r²SCAN run on Hf2Mo3Ge4 (P21/c), (010) surface, 10.2 Å film finished: density of states within about 0.2 eV of the Fermi energy = 0.505 states/eV per atom
SCAN+rVV10 run on Ti15AgC16 (Im-3m) finished: density of states within about 0.4 eV of the Fermi energy = 0.181 states/eV per atom